{"compound": "Ag₃Na₂F₄Br", "space_group": "Cm", "method": "PET-MAD-S 1.6 (machine-learned potential)", "remark": "doubtful: the cell and its end members may not have kept one structure", "excess enthalpy over a mechanical mixture of I4/m Ag₅F₄Br and I4/m Na₅F₄Br [meV per atom]": 7.332}